Calculated properties

[r2SCAN+rVV10] α-cristobalite SiO2(101) with 4.9 single silanols per nm², band of the O-H stretch of OH bonded to Hf (the 3rd highest in wavenumber of 3 such; one mode per cell) at the reacting site before the step Hf-O-H* + HfCl4 → Hf-O-HfCl3* + HCl (earlier: HfCl4 binds at O-H and loses Cl as HCl, then H2O replaces the grafted group's Cl with OH, releasing HCl (three times)), 1.6 nm² cell: average bond length for the stretching mode = 0.962 angstrom, Cartesian IFC between the bonded atoms in the bond direction = 49.6 eV/Å²
[DFT (PBEsol)] otherwise hydrogen-terminated Si(110) surface, band of the Ge-H stretch of GeH bonded to three Si (one mode per cell) at the reacting site before the step Cl* + H* → HCl(g) (at two bonded surface atoms (Si-Cl and Ge-H)), 1.3 nm² cell: average bond length for the stretching mode = 1.547 angstrom